Computed values

crystal; symmetry; functional; remark; enthalpy of formation [eV atom⁻¹]; lab value
MnP-type TeZr; -; PBEsol; -; -0.95; -
Ru2PtAl3; P4/mmm; WC; -; -0.80; -
Ni3Si2; R-3m; optPBE-vdW; -; -0.39; Ni3Si2 (orthorhombic, Cmc21): formation enthalpy -224 kJ/mol (298 K)
Cu3VY2; R-3m; r2SCAN; -; -0.05; -
As2C2HfTa3; P3m1; HSE06; doubtful: it includes the strain energy of another functional's geometry; -0.86; -
PPtY2; Amm2; HSE06; -; -1.52; -
Ba3S7Sn2; I4/mmm; r2SCAN; -; -1.45; -
N3Sn2Y; I4/mmm; MS0; -; -0.17; -
CdHfO3; R3c; r2SCAN; -; -2.76; -
ZrAuAl; P-6m2; r2SCAN; -; -0.69; -
In4As3Bi; P-43m; LDA; -; -0.12; -
P2V; C2/m; PET-OMAD-S (machine-learned potential); -; -0.74; -
CrGe2; I4/mmm; SevenNet-0 (machine-learned potential); -; 0.10; -
Sc8Si3C3; C2; PBEsol; -; -0.53; -
AgCsMgTe2; I-4m2; r2SCAN; -; -0.96; -
ordered Mg0.2Cd0.8S0.4Se0.6; R3m; LDA; doubtful: it includes the strain energy of another functional's geometry; -0.73; -
AsIn3PSb; P3m1; PET-MAD-S 1.6 (machine-learned potential); -; -0.30; -
ordered Sn0.25Ge0.75; R3m; LDA; -; 0.05; -
In4P4SeZn; R3m; HSE06; -; -0.43; -
As2Mg2Y; P-3m1; HSE06; doubtful: it includes the strain energy of another functional's geometry; -1.01; -
O6SrTeZn2; R-3; HSE06; -; -1.71; -
HfTi3Pd2; P4mm; vdW-DF-cx; doubtful: it includes the strain energy of another functional's geometry; -0.47; -
GaNi3Si2; P6/mmm; AM05; -; -0.55; -
C3SiTiW; P3m1; optB88-vdW; -; 0.05; -